{"formula": "amorphous In-Zn oxide (In:Zn = 5:1)", "case": "O atom (bonded to 2 In and 2 Zn; to 1 In and 2 Zn without the defect; 2.77 Å from the defect) at interstitial H (charge -1; as H on metal; nearest metals In at 1.9 Å, In at 2.0 Å, Zn at 2.7 Å, In at 2.9 Å and In at 3.5 Å)", "xc": "r2SCAN meta-GGA", "remark": "such values missed their lab check; a learned potential made the glass; usually not the lowest form at this charge; includes a lasting rearrangement of the glass", "NQCC C_Q for ¹⁷O [MHz]": -1.46, "asymmetry parameter of the nuclear quadrupole interaction": 0.28}